Within HSE06, a fluorine–hafnium defect pair (F(O)–Hf(Al)) in θ-aluminum(III) oxide (charge -1, spin 1/2, on the O site with 3 Al at a mean 1.83 Å and the Al site with 6 O at a mean 1.93 Å, about C1 symmetry, nucleus: F with 2 Al at 1.88 to 1.93 Å and 1 Hf at 2.20 Å, part of the defect, 2.2 Å from the atom with the most spin) (remark: in a test radical the isotropic part was over 25% off the all-electron value) is found to have a ¹⁹F isotropic hyperfine interaction A_iso of 40.5 MHz and an anisotropic hf coupling A_aniso of ¹⁹F (A∥ = A_iso + 2A_aniso) of 34.7 MHz.
Within HSE06, a fluorine–fluorine defect pair (F(O)–F(O)) in monoclinic zirconium(IV) oxide (P2_1/c) (charge +1, spin 1/2, on the O site with 3 Zr at a mean 2.09 Å and the O site with 3 Zr at a mean 2.09 Å, about C1 symmetry, nucleus: F with 3 Zr at 2.15 to 2.29 Å, part of the defect, 2.21 Å from the atom with the most spin) (remark: in a test radical the isotropic part was over 25% off the all-electron value) is found to have a ¹⁹F isotropic hyperfine interaction A_iso of 5.26 MHz and an anisotropic hf coupling A_aniso of ¹⁹F (A∥ = A_iso + 2A_aniso) of 24.4 MHz.